Calculated properties

When ordered ThNBr0.75Cl0.25 in I4mm, no. 107 is calculated with r²SCAN, the mean high-frequency relative permittivity is 5.554, the n_avg (long-wavelength limit, mean over directions) is 2.357 and the Δn (n_e − n_o) is -0.201.